{"compound": "HfGeBi", "space_group": "P4/nmm", "method": "r2SCAN, with faces that a learned potential relaxed and DFT didn't", "energy of formation of a 5 nm nanocrystal based on surface slabs optimised with an ML potential instead of DFT [eV atom⁻¹]": -0.121}